First-principles data

With r²SCAN+U, we obtain for monoclinic ZnNiGe2O6 in #15 a Pugh's ratio B/G of 2.11, a longitudinal elastic wave velocity (v_l) of 6.07 km/s, a transverse sound velocity of 3.27 km/s, a Debye sound velocity v_D of 3.65 km/s, a Debye temperature (Θ_D) of 489 K and a κ_ph,min of 1.4 W/m-K.
With DFT-r2SCAN, we obtain for cubic Sc-Co-Ga compound ScCoGa3 in #221 an imaginary part of the dielectric constant due to interband transitions at 3 eV of 21 and an imaginary part of the dielectric constant due to interband transitions at 5 eV of 9.8.
With DFT-r2SCAN, we obtain for tetragonal hafnium titanium copper germanide HfTiCu2Ge4 in #99 a bulk modulus B_0 of 129 GPa.
Calculations on Y2MnC2 in Pnma with DFT-r2SCAN yield a per-atom electron population of the occupied Y(4d) states of 2.0, a per-atom electron population of the occupied Mn(3d) states of 5.7, a mean energy of the filled manganese 3d states measured from the Fermi level of -2.52 eV, a per-atom electron population of the occupied C(2p) states of 3.3 and a mean energy of the filled carbon 2p states measured from the Fermi level of -3.09 eV.
With DFT-r2SCAN, we obtain for orthorhombic Ca-Au-Ga compound Ca3Au2Ga9 in #71 a PDOS(E_F) of calcium 3d orbitals per eV per atom of Ca of 0.24, a PDOS(E_F) of gold 5d orbitals per eV per atom of Au of 0.077, a PDOS(E_F) of gallium 4s orbitals per eV per atom of Ga of 0.062 and a PDOS(E_F) of gallium 4p orbitals per eV per atom of Ga of 0.17.
With DFT-r2SCAN, we obtain for monoclinic Pd-Ag-Bi compound Pd8Ag2Bi in #12 a formation energy of -0.1 eV per atom.
Calculations on tetragonal barium magnesium zinc germanide BaMg2ZnGe in #107 with DFT-r2SCAN yield a per-atom electron population of the occupied Ba(5p) states of 6.0, a mean energy of the filled barium 5p states measured from the Fermi level of -13.61 eV, a per-atom electron population of the occupied Zn(3d) states of 10, a mean energy of the filled zinc 3d states measured from the Fermi level of -7.26 eV, a per-atom electron population of the occupied Ge(4s) states of 1.8 and a mean energy of the filled germanium 4s states measured from the Fermi level of -8.13 eV.
Calculations on monoclinic C14H10FNO2 in #4 with r²SCAN+rVV10 yield a per-atom electron population of the occupied N(2p) states of 2.9, a band center ε_2p − E_VBM of occupied N states of -6.17 eV, a per-atom electron population of the occupied F(2p) states of 5.3 and a band center ε_2p − E_VBM of occupied F states of -6.55 eV.